First-principles data

ωB97M-V//r²SCAN+rVV10 predicts that aniline adsorbed on Si(100)-(2×1), with one Cl on each dimer atom (coverage 0.85 per nm², intact) (remark: not checked against measurements) has an adsorption energy (negative if bound) of -0.41 eV.